Simulation summary

hcp copper(10-11) surface, 3.9-Å-thick slab by DFT (PBEsol) -> workfunction 4.9 eV; vs measured: Cu (phase not stated): work function 4.59 eV (one particular crystal face)
monoclinic PbSi5 (lead silicide) (space group C2/m, monoclinic), (110) surface plane, 7.8-Å-thick slab by DFT (PBEsol) -> workfunction 4.8 eV
orthorhombic WRuO4 (tungsten ruthenium oxide) (space group Cmmm, orthorhombic), (010) surface plane, 3.4-Å-thick slab by DFT (PBEsol) -> workfunction 5.8 eV
manganese monophosphide (MnP), (100)-oriented slab, ~8 Å thick by DFT (PBEsol) -> workfunction 4.9 eV
δ-titanium(III) nitride(001) surface, 10.6-Å-thick slab by revPBE -> workfunction 2.7 eV; vs measured: TiN (Fm-3m): work function 4.7 eV
monoclinic TiNbGe2Si2(100) surface (space group C2, monoclinic), 6.4-Å-thick slab by revPBE -> workfunction 4.0 eV
BaNi2As2 (space group C2/m), (001) surface, 3.9 Å film by DFT (PBE) -> workfunction 4.4 eV
tetragonal gallium bismide (GaBi) (space group P4/nmm, tetragonal), (100) surface plane, 4.7-Å-thick slab by DFT (PBE) -> workfunction 4.1 eV
MnFe2 (space group Fmmm), (001) surface, 5.9 Å film by DFT (PBEsol) -> workfunction 5.0 eV
orthorhombic PtNiSi2 (platinum nickel silicide) (space group Pmc21, orthorhombic), (010) surface plane, 17.6-Å-thick slab by r2SCAN+rVV10+SOC -> workfunction 4.8 eV
tetragonal AlWMo intermetallic (space group I4mm, tetragonal), (100) surface plane, 4.8-Å-thick slab by DFT (PBEsol) -> workfunction 4.0 eV
tetragonal CaMnBi2 intermetallic (space group P4/nmm, tetragonal), (100) surface plane, 4.5-Å-thick slab by r2SCAN meta-GGA (remark: not the ground state) -> workfunction 3.8 eV